DFT results

At the r2SCAN + T-matrix and Boltzmann transport level, the C vacancy in 4H-silicon carbide (4H polytype, quasi-cubic (k) C site, charge +2, no free-carrier scattering, 1e20 defects/cm³) (remark: this method missed its lab check on dopants that give free carriers; the defect's scattering is probably a little low; a lower structure may have been missed; this charge state may not be the stable one) shows a mean phonon-defect scattering rate (2 THz) of 0.42 ns⁻¹, a mean phonon-defect scattering rate (3 THz) of 2.8 ns⁻¹, a mean phonon-defect scattering rate (4 THz) of 18 ns⁻¹, a mean phonon-defect scattering rate (6 THz) of 270 ns⁻¹, a mean phonon-defect scattering rate (8 THz) of 110 ns⁻¹ and a mean phonon-defect scattering rate (12 THz) of 110 ns⁻¹.